DFT results

1. ScPd2Au2 in C2/m: r²SCAN formation enthalpy -0.7 eV atom⁻¹
2. W2RhPt in P4/mmm: r²SCAN formation enthalpy -0.2 eV atom⁻¹
3. SmNiC2 in Amm2: r²SCAN formation enthalpy -0.4 eV atom⁻¹
4. LiAg2IBr6 in P1: r²SCAN+rVV10 formation enthalpy -0.5 eV atom⁻¹
5. Sr6AlSi2 in C2/m: r²SCAN formation enthalpy -0.3 eV atom⁻¹
6. Sc4Ge3 in I-43d: r²SCAN formation enthalpy -0.9 eV atom⁻¹
7. Li2TlF5 in Cmcm: r²SCAN formation enthalpy -2.5 eV atom⁻¹
8. CsNaPaS3 in P21/m: r²SCAN+rVV10 formation enthalpy -1.7 eV atom⁻¹
9. C22H40N14S4 in P-1: r²SCAN+rVV10 formation enthalpy -0.1 eV atom⁻¹
10. Dy(IO3)3·2H2O in P-1: r²SCAN+rVV10 formation enthalpy -1.1 eV atom⁻¹
11. Na4AgBr5 in Immm: r²SCAN+rVV10 formation enthalpy -1.5 eV atom⁻¹
12. Fe2Ni6Ir in C2/m: r²SCAN formation enthalpy -0.1 eV atom⁻¹
13. Ag3SbBr2F6 in C2/m: r²SCAN formation enthalpy -1.6 eV atom⁻¹
14. CdIn2NpCl8 in P2/m: r²SCAN+rVV10 formation enthalpy -1.6 eV atom⁻¹
15. Sr2Pd3CuGe4 in P-4m2: r²SCAN formation enthalpy -0.6 eV atom⁻¹
16. SrP2 in P2_1/m: r²SCAN formation enthalpy -0.9 eV atom⁻¹
17. Sr2Ag4Al3 in Fmmm: r²SCAN formation enthalpy -0.2 eV atom⁻¹
18. YbMgH4 in Cmc2_1: r²SCAN formation enthalpy -0.5 eV atom⁻¹
19. hexagonal P4O10 in R3c: r²SCAN+rVV10 formation enthalpy -2.1 eV atom⁻¹; vs expt.: formation enthalpy = -713.2 kcal/mol (hexagonal (H form), 298 K)
20. RbCuZrS3 in Cmcm: r²SCAN formation enthalpy -1.5 eV atom⁻¹
21. GdNpSe4 in Imm2: r²SCAN+rVV10 formation enthalpy -1.7 eV atom⁻¹
22. MgNi10P3 in Fm-3m: r²SCAN formation enthalpy -0.4 eV atom⁻¹
23. Cu2Au in Cmcm: r²SCAN formation enthalpy 0.0 eV atom⁻¹
24. Sc3HfIr2 in Pmc2_1: r²SCAN formation enthalpy -0.8 eV atom⁻¹
25. Mg2HfIn3 in Cmmm: r²SCAN formation enthalpy -0.2 eV atom⁻¹
26. BaIrInGe in P4/nmm: r²SCAN formation enthalpy -0.6 eV atom⁻¹
27. Ta6NbRu2 in C2/m: r²SCAN formation enthalpy -0.2 eV atom⁻¹
28. BaSn4Bi in Immm: r²SCAN formation enthalpy -0.3 eV atom⁻¹
29. Sc4Ti2Ge3N3 in C2/c: r²SCAN formation enthalpy -1.4 eV atom⁻¹
30. Ta2Nb5 in R-3m: r²SCAN formation enthalpy 0.0 eV atom⁻¹
31. BiUVO6 in P-31c: r²SCAN+U formation enthalpy -2.5 eV atom⁻¹
32. Li3Tl3PdO8 in R-3m: r²SCAN formation enthalpy -1.1 eV atom⁻¹